According to r²SCAN, hexagonal manganese monoarsenide [P63/mmc, hexagonal] (started as wurtzite) (remark: not the ground state; doubtful) has a mean Fermi velocity of 6.885 10⁵ m/s.

At the SCAN level, B2 rhodium aluminide [Pm-3m, cubic] shows a mean Fermi velocity of 5.395 10⁵ m/s.